When the (11-20) surface of InAlO3 in R3m (11.4 Å film) is calculated with r2SCAN meta-GGA, the surface energy σ is 1.45 J/m².
When lithium nitride hydride(001) surface in I4₁/a, #88 (12.3 Å film) is calculated with r2SCAN meta-GGA, the surface energy σ is 0.88 J/m².
When NbPt₂(001) surface in Immm, #71 (8.5 Å film) is calculated with DFT-LDA (remark: doubtful: it includes the strain energy of another functional's geometry), the surface energy σ is 2.79 J/m².
We ran PET-OMAD-S (machine-learned potential) on the (11-20) surface of SrPtAs in P63/mmc (6.3 Å film) and found that its surface energy σ is 0.97 J/m².
When TaPtAl₂(010) surface in Pmc2₁, #26 (11.3 Å film) is calculated with DFT (PBEsol), the surface energy σ is 2.50 J/m².
When NiHg₂CdPb₂(112̄0) surface in R3̄m, #166 (7.0 Å film) is calculated with DFT (PBEsol), the surface energy σ is 0.54 J/m².
When cuprite dicopper oxide(111) surface (7.3 Å film) is calculated with DFT (PBEsol), the surface energy σ is 0.93 J/m².
When MgCd₄Se₃Te₂(112̄0) surface in R3m, #160 (8.8 Å film) is calculated with WC (remark: doubtful: it includes the strain energy of another functional's geometry), the surface energy σ is 0.32 J/m².
When Ga₂AlPAs₂(100) surface in I4̄m2, #119 (4.0 Å film) is calculated with r2SCAN meta-GGA (remark: doubtful: it includes the strain energy of another functional's geometry), the surface energy σ is 0.65 J/m².
When monoclinic sodium hydroxide(010) surface (6.7 Å film) is calculated with SevenNet-l3i5 (machine-learned potential) (remark: doubtful), the surface energy σ is 0.37 J/m².
When LT-TiPtGe(110) surface (10.6 Å film) is calculated with PBE+rVV10L (remark: doubtful: it includes the strain energy of another functional's geometry), the surface energy σ is 2.15 J/m².
We ran MACE-MPA-0 (machine-learned potential) on the (001) surface of tetragonal CsO2 in I4/mmm (10.7 Å film) and found that its surface energy σ is 0.16 J/m².
When InGa₃P₂As₂(010) surface in Cm, #8 (8.0 Å film) is calculated with SevenNet-l3i5 (machine-learned potential), the surface energy σ is 0.59 J/m².
When PbGe₂C(112̄0) surface in P6̄m2, #187 (9.8 Å film) is calculated with DFT-LDA (remark: doubtful: it includes the strain energy of another functional's geometry), the surface energy σ is 0.83 J/m².
We ran rigid-ion Morse (force field) on ordered Sn₀.₅Ge₀.₅O₂(001) surface in P2₁/c, #14 (7.7 Å film) and found that its surface energy σ is 1.95 J/m².
When ordered W₀.₅Mo₁.₅N(100) surface in Imm2, #44 (6.3 Å film) is calculated with DFT (PBE) (remark: doubtful: it includes the strain energy of another functional's geometry), the surface energy σ is 2.06 J/m².
When ordered Hf₀.₅Zr₀.₅N(001) surface in I4₁/amd, #141 (4.6 Å film) is calculated with rev-vdW-DF2, the surface energy σ is 1.88 J/m².
When In₂GaAsSb₂(010) surface in Imm2, #44 (20.2 Å film) is calculated with DFT (PBE), the surface energy σ is 0.38 J/m².
We ran r2SCAN meta-GGA on the (001) surface of CuS2 in Pa-3 (8.6 Å film) and found that its surface energy σ is 0.33 J/m².
We ran EAM (force field) on TiW₅(010) surface in Cmmm, #65 (13.5 Å film) and found that its surface energy σ is 2.68 J/m².
We ran DFT (PBE) on CdHgZnTe₃(010) surface in Cm, #8 (6.9 Å film) and found that its surface energy σ is 0.19 J/m².
We ran DFT (PBEsol) on FeNiB₂(010) surface in Amm2, #38 (5.7 Å film) and found that its surface energy σ is 3.29 J/m².
When ordered Ge₀.₅Si₀.₅O₂(110) surface in C222₁, #20 (15.2 Å film) is calculated with MACE-MPA-0 (machine-learned potential), the surface energy σ is 0.91 J/m².
We ran r2SCAN meta-GGA on baddeleyite-type TaNO(001) surface (10.3 Å film) (remark: doubtful: it includes the strain energy of another functional's geometry) and found that its surface energy σ is 1.85 J/m².
When AlBNP(112̄0) surface in P3m1, #156 (9.5 Å film) is calculated with r2SCAN meta-GGA, the surface energy σ is 1.38 J/m².
We ran revPBE on CuPt-ordered GaAs₀.₅Sb₀.₅(112̄0) surface in R3m, #160 (6.2 Å film) (remark: doubtful: it includes the strain energy of another functional's geometry) and found that its surface energy σ is 0.41 J/m².
When MnFe₂Ni₃(001) surface in P2/m, #10 (6.1 Å film) is calculated with DFT (PBEsol), the surface energy σ is 2.52 J/m².
We ran PET-MAD-S 1.6 (machine-learned potential) on ordered Mg₀.₂Zn₀.₈S(112̄0) surface in R3m, #160 (3.8 Å film) and found that its surface energy σ is 0.45 J/m².
We ran SevenNet-0 (machine-learned potential) on YScAlN₃(112̄0) surface in P3m1, #156 (4.8 Å film) and found that its surface energy σ is 2.07 J/m².
We ran rigid-ion Morse (force field) on the (001) surface of MgO in Fm-3m (10.6 Å film) and found that its surface energy σ is 1.11 J/m². When the (001) surface of MgO (Fm-3m) is measured, the surface energy is 1.2 J/m² ((001) face, extrapolated to 0 K, cleavage or contact angle).
We ran WC on Pt₃Hg(111) surface in Pm3̄m, #221 (9.2 Å film) (remark: doubtful: it includes the strain energy of another functional's geometry) and found that its surface energy σ is 1.29 J/m².
We ran DFT-LDA on monoclinic silver(I) carbonate(001) surface (14.8 Å film) (remark: doubtful: it includes the strain energy of another functional's geometry) and found that its surface energy σ is 0.74 J/m².